With OFR2, we obtain for the Ta_Zr defect in zirconium molybdenum nitride Zr3Mo3N4 [R32] (1 in 12) a DOS within ~0.4 eV of EF of 0.524 states/eV per atom.
Calculations on the Ag_Ir defect in Cu3Au-type TaIr3 (1 in 24) with r2SCAN meta-GGA yield a DOS within ~0.4 eV of EF of 0.362 states/eV per atom.
With r²SCAN-L, we obtain for the Ga_Si defect (site 4 of 5) in Ta3Si5C8 [Pm] (1 in 10) a DOS within ~0.4 eV of EF of 0.358 states/eV per atom.
Calculations on the neutral V_Si defect (next to 2 Co, 2 Ir and 1 Si) in lanthanum iridium cobalt silicide La2Ir3CoSi4 [P-4m2] (30-atom cell) with r²SCAN+rVV10 yield a DOS within ~0.4 eV of EF of 0.459 states/eV per atom.
With rVV10, we obtain for Sc substituting for Te in hexagonal GaTe [P63/mmc] (1 in 16) a DOS within ~0.4 eV of EF of 0.225 states/eV per atom.
Calculations on a neutral O interstitial in Mo6PtAl [P-4m2] (32-atom cell) with HSE06 hybrid DFT yield a DOS within ~0.4 eV of EF of 0.473 states/eV per atom.
Calculations on Ta2RuNi5 intermetallic [Cmmm] with N12 yield a DOS within ~0.4 eV of EF of 0.620 states/eV per atom.
With DFT (PBEsol), we obtain for the neutral Sc_i defect in ScAg8 intermetallic [I4/mmm] (27-atom cell) a DOS within ~0.4 eV of EF of 0.507 states/eV per atom.